Computed values

With r2SCAN+rVV10, we obtain for Rh (001) deposited on LaInO3 (100) (remark: this method failed a lab check: a work of adhesion's change between two substrates) a work of separation of 2.09 J/m², a work of adhesion (at most twice the metal's surface energy) of 2.09 J/m² and a contact angle of 109 degrees.